Calculated properties

Compound; Symmetry; Case; Theory; Remark; Result
ZrPdSi; Pnma; Hf substituting for Zr, 1 in 8; r2SCAN-L; -; ΔE_sub 0.20 eV
Ti3AuC; Pm-3m; neutral titanium vacancy defect, 40-atom supercell, elemental reference states; DFT-PBEsol; doubtful; defect formation energy 4.04 eV
La2PAs; P4/mmm; -; PET-OMat-S (machine-learned potential); -; "elastic modulus C44 27.54 GPa; Poisson's ratio (Voigt–Reuss–Hill average) 0.263; isotropic aggregate VP 4.631 km/s; transverse sound velocity vt of the polycrystalline aggregate 2.628 km/s; Debye temperature (elastic) 284.1 K"
Ti3Te; Pm-3m; (111) surface, 14.1 Å film; DFT-HSE06; -; density of states within about 0.2 eV of the Fermi energy 0.818 states/eV per atom
Ti2VO6; P42/mnm; neutral oxygen vacancy defect (site 1 of 2), supercell size: 36 atoms; DFT-r2SCAN; -; "total spin magnetic moment of the cell 6 Bohr magnetons; maximum site-projected spin moment 1.407 Bohr magnetons"
Ir2SbAsS2; P21; -; DFT-PBEsol; -; electron band mass 0.57 m_0
MgZnSe2; Pmc21; (010) surface, 7.1 Å film; HSEsol; -; VBM depth below vacuum 6.60 eV
CrGeO4; I41md; -; DFT-r2SCAN; -; "density of states within about 0.4 eV of the Fermi energy 0.158 states/eV per atom; spin polarisation near the Fermi level 99.09 %; maximum site-projected spin moment 1.899 Bohr magnetons"
Co2Pd2Ni; R3m; (11-20)-oriented surface, 3.9-Å-thick slab; DFT-HSE06; doubtful: the run may have ended in a false, metastable or unconverged electronic or spin state; net magnetization 1.13 μB per atom
CaMg6Y2; P-31m; neutral magnesium self-interstitial, 54-atom supercell, elemental reference states; DFT (LDA); doubtful: it includes the strain energy of another functional's geometry; defect formation energy 0.16 eV
Mg2Sc3Ni2; -; slab model of the (110) surface, around 11 Å in thickness, indices relative to the ordered structure's axes, outermost Mg exchanged for Li; DFT-PBEsol; -; "density of states within about 0.2 eV of the Fermi energy 0.962 states/eV per atom; spin polarisation near the Fermi level 10.89 %; maximum site-projected spin moment 0.263 Bohr magnetons"
GeO; -; germanium-site aluminum in a sheet, 25% Al doping; HISS; doubtful; computed widest band gap in the vicinity of the Fermi level 1.750 eV